Crystal  Symmetry  System  Method  Density of states within about 0.4 eV of the Fermi level [states/eV per atom]
Al2Pd3Y  P6_3/mmc, No. 194  Co incorporated on the Pd sublattice (CoPd) (4-fold site), site fraction 1/24  DFT (r2SCAN)  0.389